DFT results

Hg3Mn4S3Te4 (No. 160) by PET-OMat-S (machine-learned potential) => bulk modulus 39 GPa
WMoN2 (No. 187) by TM => formation energy -0.29 eV/atom
C5H12Cl2N2Pd (No. 19), P = 4.5 GPa by r²SCAN+rVV10 (remark: doubtful: two programs disagree under rVV10) => hole mass (harmonic mean over directions) 5.457 m_e
manganese aluminum (No. 221) by MN12-SX => computed band gap 0.00 eV
WTaMoNi5 (No. 8) by PET-OMat-S (machine-learned potential) (remark: without LO-TO splitting) => highest zone-center phonon frequency 261 cm-1
VRh (No. 51), in the TaRh lattice by DFT-r2SCAN => mean distance to the nearest neighbour 2.741 Å, mean distance from the V site to its 12 nearest neighbours 2.810 Å
CaPdZnGa2 (No. 119), P = 2.5 GPa by BLYP => computed band gap 0.00 eV
TaPt2Se4STe (Cm) by DFT-HSE06 => computed band gap 0.00 eV
Ca2Co3P (No. 166) by PET-OMat-S (machine-learned potential) => bulk modulus 95 GPa
MoW3S7Te (P3m1) by SCAN+rVV10 => formation energy -0.79 eV/atom
AsS2 (No. 4) by DFT (LDA) => computed smallest direct gap 0.952 eV
lithium hexafluoroniobate (No. 148) by vdW-DF-cx (remark: doubtful: it relaxed to a cell whose proportions differ from the given one's by over 8%) => shear modulus (Hill average) 16.22 GPa, Young's modulus (Hill average) 37.15 GPa, elastic constant C11 34.48 GPa, elastic constant C12 -1.95 GPa, elastic constant C13 13.18 GPa
Pb3CdSnTe5 (No. 160), R3m site ordering, fraction of unlike pairs = 7% by DFT-HSE06 => computed band gap 0.46 eV
LiScPb2O6 (No. 146) by N12-SX => mean electron effective mass 0.42 m_e
MoWPt6Ge8 (No. 146) by mBEEF => computed band gap 0.00 eV
Co3Ni (No. 187) by WC => density of states within about 0.2 eV of the Fermi level 0.977 states/eV per atom, mean Fermi velocity 3.014 10⁵ m/s, spin polarisation near the Fermi level -67.78 %, largest spin moment on one atom 1.667 μB, magnetocrystalline anisotropy (positive for an easy axis) 0.011 meV/atom, magnetocrystalline anisotropy per volume (positive for an easy axis) 0.166 MJ/m³
Cd3Sn3Se5Te (C2/m) by PET-OMAD-S (machine-learned potential) (remark: without LO-TO splitting) => highest zone-center phonon frequency 149 cm-1
Ca2ZnO3 (No. 164) by v2-sregTM => mean electron effective mass 0.38 m_e
TaCo4Ga3 (I4/mmm) by WC (remark: doubtful: it includes the strain energy of another functional's geometry) => formation energy -0.35 eV/atom
Ag2SiSe2S (No. 36) by DFT-PBEsol => mean electron effective mass 0.14 m_e
Li7Mn5O12 (P2/m), -3% biaxial strain in the (100) plane, other dimensions held by MACE-MPA-0 (machine-learned potential) => energy relative to the unstrained cell 18.24 meV/atom, mean in-plane stress, positive in tension -11.34 GPa
NaNi2In2 (No. 12) by DFT-r2SCAN (remark: without LO-TO splitting) => highest zone-center phonon frequency 280 cm-1
HgCuSSe (P3m1) by PET-OMat-S (machine-learned potential) => shear modulus (Hill average) 12.77 GPa, Young's modulus (Hill average) 35.64 GPa, elastic constant C11 71.92 GPa, elastic constant C12 47.76 GPa, elastic constant C13 43.98 GPa, elastic constant C33 95.64 GPa
Rb4ZnCdGeSn (No. 8) by MACE-MPA-0 (machine-learned potential) => volume 39.3 Å³/atom
C3H3IN2O3 (No. 11) by r²SCAN+D3(BJ) => bulk modulus 11 GPa
B5AlN4Sb2 (No. 146) by mTASK => median energy of the optical transitions 5.884 eV
In5PSb4 (No. 160) by PET-OMat-S (machine-learned potential) => shear modulus (Hill average) 18.47 GPa, Young's modulus (Hill average) 47.99 GPa, elastic constant C11 68.42 GPa, elastic constant C12 28.81 GPa, elastic constant C13 20.91 GPa, elastic constant C33 80.38 GPa
TlNiGaF6 (No. 149) by TPSS => largest spin moment on one atom 1.705 μB
Cs2SrSnGeS4 (No. 8) by SevenNet-0 (machine-learned potential) (remark: without LO-TO splitting) => highest zone-center phonon frequency 290 cm-1
Cd2Zn2Se3Te (No. 5) by Stillinger-Weber (force field) => volume 26.6 Å³/atom
Hf5ZrN2 (C2) by SevenNet-0 (machine-learned potential) => volume 17.7 Å³/atom
Pd2PtCd2S8 (C2/m) by DFT-r2SCAN (remark: doubtful) => mean electron effective mass 0.67 m_e